Computed values

HfPtS4 (space group P2/m) | DFT-LDA | calculated energy band gap: 0.6 eV
In2AlP2As (space group P3m1) | GGA-PBE | heat of formation: -0.3 eV/atom
TiHfCN (space group P4/mmm), -2% equibiaxial strain in (001) | GGA-PBEsol | cell volume per atom: 10 Å³/atom
PtTe2 (space group Pa-3) | GGA-PBE | K0: 92 GPa